Calculated properties

β-silicon nitride, substitutional zirconium on the silicon site (ZrSi), charge 0, atom: Si with 4 N at 1.68 to 1.74 Å, 3.2 Å from the defect | HSE06 ΔSCF on r2SCAN geometries (remark: such values missed their lab check; the frozen core may make Si's shifts 10 to 20% too large) | Si 2p BE shift vs. pristine crystal -0.24 eV
substrate-free ZrO₂ film with a thickness of 8 cation layers, cut parallel to the (101) plane of the polar Pca21 crystal, c as the polar axis, 2 O removed from each side per 37 Å² cell, 2 F added for every O removed | one-shot HSE06 on r2SCAN+rVV10 orbitals and geometries (remark: not checked against measurements; it may have no barrier to the lower form; only metastable) | ionisation potential shift relative to the clean slab (measured from the bulk valence band maximum, averaged over the two faces) 2.24 eV
aqueous equilibrium [TaO(OH)4(H2O)]⁻ + C6H8O7 ⇌ [Ta(C6H5O7)(OH)3]⁻ + 3 H2O, ligand, in any protonation state: citrate | PBE0-D3(BJ)/SMD//B3LYP-D4 with 12 explicit outer waters (remark: not checked against measurements, and ωB97M-V/SMD's mean absolute error on binding constants is 1.8 log units) | log K value for the reaction at 25 °C 18.0
a single Cu adatom at a B step (with a triangular microfacet), with Ni in every second site of its edge, of Cu(111) | transition-state theory on RPBE with r2SCAN+rVV10's prefactor (remark: the same calculation in r2SCAN+rVV10 missed its lab check on barriers; the added element's arrangement is assumed; only a scale, as the barrier is under 3 kT) | adatom jump rate per path on the terrace at 25 °C 1.5e+11 s⁻¹ | adatom jump rate per path on the terrace at 100 °C 2.6e+11 s⁻¹ | adatom jump rate per path on the terrace at 250 °C 4.6e+11 s⁻¹ | adatom jump rate per path on the terrace at 400 °C 6.3e+11 s⁻¹
L12 Pt₃Ag (Pm3̄m, No. 221), relaxed using the r2SCAN functional | r2SCAN + spin-orbit coupling + Boltzmann transport with a constant mean free path (remark: the same calculation in r2SCAN missed its lab check) | 1/(e·abs(mean RH)) at 295 K 17.1 ×10²² cm⁻³ | Hall mobility μH at 295 K per nanometer of mean free path 0.482 cm²/(V s)
single Li atom on free-standing graphene with a divacancy, 4 rim atoms replaced by N and O in turn, at its final position after adsorption | r2SCAN+rVV10 (remark: this method missed its lab check) | distance of the atom from the monolayer mid-plane 0.01 Å
amorphous InGaZnO₄ with a surface OH density of 6.9 nm⁻², In atom (bonded to 3 C, and to O of the surface) of intact adsorbed InEt3, adsorbate coverage of 0.86 per nm² | PBEsol ΔSCF on r2SCAN+rVV10 geometries (remark: its lab check passed, but had no case like this; one small patch, and a learned potential made the glass; the surface is metastable, as it has a lower form; its calibration, in a metal, may not carry over) | In 3d5/2 BE (vs. E_vac of the adsorbate-free surface, one-point calibration to experiment) 448.28 eV
cyclo[CH2CH2CH2CH2CH2CH2] adsorbed on Si-terminated tetragonal MoSi2(112) | detailed balance with unit sticking on optB88-vdW//rev-vdW-DF2 (remark: the same calculation in rev-vdW-DF2 missed its lab check on binding energies) | log10 k_des (s⁻¹) at 200 °C 9.8 | log10 k_des (s⁻¹) at 300 °C 10.7 | log10 k_des (s⁻¹) at 400 °C 11.3
Mo(110)/TaN/Mo(110) heterostructure with bcc Mo and a melt-and-quench TaN layer of about 5 Å, lowest total energy among 3 small samples, stack order bottom → top, close-packed rows aligned parallel | r2SCAN meta-GGA (remark: a learned potential made the glass; the film has reacted with the leads) | Bader charge per area on the lower Mo (positive = electron loss) 3.3 e/nm² | net charge per unit area of the TaN from Bader analysis -5.4 e/nm² | top Mo net Bader charge per unit interface area 2.1 e/nm²
VIr₃ (Pm3̄m, No. 221), single-crystalline, (110) top surface, in-plane current with I ⟂ [001], specularity parameter p = 0 at all surfaces | r2SCAN + a Boltzmann size-effect model (remark: not checked against measurements; its bulk resistivity comes from a calculation that missed its lab check) | line resistivity at 295 K (5 nm CD, aspect ratio 1) 33.4 uOhm cm | line resistivity at 295 K (10 nm CD, aspect ratio 1) 21.9 uOhm cm | line resistivity at 295 K (20 nm CD, aspect ratio 1) 16.1 uOhm cm
freestanding HfO₂ membrane with (101) faces and 5 cation layers, derived from the tetragonal P42/nmc polymorph, indexing cell 3.6 Å × 3.6 Å × 5.2 Å, H₂O uptake of 5 per 45 Å² per side | one-shot HSE06 on r2SCAN+rVV10 orbitals and geometries (remark: this method missed its lab check; it may have no barrier to the lower form; some molecules are loosely bound and turn easily; sensitive to the arrangement of H; only metastable; the k-mesh can miss a band edge) | IP (bulk VBM, average of both sides) 7.80 eV
bare Mo(110), tetrakis(dimethylamido)molybdenum adsorbed on a full inhibitor layer of (dimethylamino)trimethylsilane (bound by SiMe3(NMe2) → SiC5H14N* + ½ H2; 2.0 per nm²), less one molecule per cell,, 1.54 nm² cell | transition-state theory on optB88-vdW//r2SCAN+rVV10 (remark: not checked against measurements; with estimated vibrations) | molecular desorption activation energy from the local Arrhenius slope at 250 °C 2.82 eV | log10 of the molecular desorption rate constant in s⁻¹ at 150 °C -11.3 | log10 of the molecular desorption rate constant in s⁻¹ at 250 °C -4.9 | log10 of the molecular desorption rate constant in s⁻¹ at 350 °C -0.5
cyclo[CCH(O)CHCHCH]* → cyclo[CCCH(O)CHCH]* + H* on Ru(101̄5) | r2SCAN+rVV10//rev-vdW-DF2 (remark: not checked against measurements) | ΔrE for separately adsorbed species -0.20 eV
clean (110)-oriented NiAl surface, O atom (bonded to C and Si, and to Al of the surface) of intact adsorbed SiMe3(OMe), adsorbate coverage of 1.08 per nm² | r2SCAN+rVV10 | bonded O–C distance 1.45 Å | bonded O–Si distance 1.73 Å | O–Al(surf) bond length 2.08 Å | height h above the top non-H atom of the adsorbate-free slab 2.4 Å
P substituting for Co at the coincidence interface of Si-terminated CoSi2(111) with β-Si3N4(0001), substituting on the most compressed Co site, one solute atom per 0.49 nm², matched at 4:1 surface cells, rotated by 0°, Si3N4 strained by -1.2% and -1.2% | r2SCAN meta-GGA (remark: not checked against measurements; an idealized interface, with no sites tried inside the Si3N4) | solute binding energy relative to a substitutional site in bulk CoSi₂, negative if bound 0.32 eV
gas-phase dissociative electron attachment e⁻ + PH(NHMe)2 → PH(NHMe)⁻ + NHMe | PBE0-D3(BJ)//ωB97X-D3(BJ) (remark: not checked against measurements) | Eth (thermochemical, 0 K) 2.45 eV
adsorbate-free (0001) surface of the α polymorph of Al₂O₃, band of the antisymmetric C-H stretch of CH3 bonded to Si (the lower in wavenumber of 2 such; 2 modes per cell) at the reacting site after the step SiMe3(NMe2) → SiMe3* + NMe2*, 1.4 nm² per periodic cell | DFT (PBEsol) (remark: not checked against measurements; the product may have lower forms) | infrared band strength per cell for out-of-plane polarisation 4.2 km/mol
single interstitial La atom in a-Si₃N₄, Fermi energy at midgap | DD-PBE0 on r2SCAN geometries (remark: not checked against measurements; a learned potential made the glass; the guest binds to a flaw of the glass in some cells) | thermodynamically stable charge state 1 e
H-containing amorphous SiBCN (8 at.% H, simulated as Si₂₈B₂₄N₅₄C₈H₁₀), reaction Si-N + HF → Si-F + H-N of one molecule with one Si-N bond, 3 typical bonds, averaged | r2SCAN on r2SCAN+rVV10 geometries (remark: the same calculation in r2SCAN+rVV10 missed its lab check on reaction energies; the glass is a bond-switching model; this glass's gap and easiest reactions may be those of defects; many such bonds gave no path; at some sites the attacked bond doesn't fully break) | reaction energy ΔE referenced to the isolated molecule and the bare glass, negative if favorable -0.07 eV
amorphous SiO2 with 4.1 OH per nm², reaction O-[C6H15Si]* + HfCp(NMe2)3 → O-Hf(C5H5)(NMe2)2* + [C6H15Si]NMe2 (HfCp(NMe2)3 = (cyclopentadienyl)tris(dimethylamido)hafnium) at a full inhibitor layer of butyl(dimethylamino)dimethylsilane (bound by SiMe2(nBu)(NMe2) + H* → SiC6H15* + C2H7N; 2.1 per nm²), 1.45 nm² cell | optB88-vdW//r2SCAN+rVV10 (remark: not checked against measurements; one patch of a glass that a learned potential made; the separated products may be too high; the slab has a lower form) | net reaction energy with reactants and products at infinite separation 0.06 eV
clean Rh(111), C atom (bonded to 3 H and Si; one of 3 alike) of intact adsorbed SiMe3Cl, adsorbate coverage of 1.01 per nm² | PBEsol ΔSCF on r2SCAN+rVV10 geometries (remark: its lab check passed, but had no case like this; at best metastable, as a reacted form is lower; the hole is probably overscreened in this small cell) | C 1s core-level binding energy relative to EF (calibrated against one experimental peak) 283.97 eV
antipolar orthorhombic (Pbca) ZrO2 with N on 6.25% of the anion sites and compensating vacancies on 3.12% of the O sites, stress-free, Zr32O58N4 cell | r2SCAN+rVV10 (remark: not checked against measurements) | shortest pseudocubic lattice parameter 5.059 Å | pseudocubic lattice parameter bpc, with apc ≤ bpc ≤ cpc 5.110 Å | max(apc, bpc, cpc) 5.233 Å
a-In–Ga–Zn–O with cation ratio In:Ga:Zn = 5:1:3, In atom (bonded to 5 O; 3.87 Å from the defect) at an O vacancy holding two H (charge 0; as two H on metals; the missing O was bonded to 2 In and 1 Zn; nearest metals In at 2.1 Å, In at 2.1 Å, Zn at 2.2 Å, In at 3.2 Å and Zn at 3.2 Å) | r2SCAN meta-GGA (remark: not checked against measurements; a learned potential made the glass; with the core hole its sign may differ) | initial-state ΔBE(In 1s) vs. the In mean in the defect-free film 0.09 eV | In 1s binding energy shift without final-state effects, relative to the same atom in the absence of the defect 0.03 eV
tellurium-doped tetragonal-phase HfO₂ (P42/nmc), doping level 3.12% of cation sites, σ = 0, single SQS configuration, Hf₃₁TeO₆₄ | DFT (PBEsol) (remark: the same calculation in r2SCAN+rVV10 missed its lab check; the tetragonal cell has distorted in this method) | total energy difference with respect to the polar Pca2_1 polymorph 74.5 meV per formula unit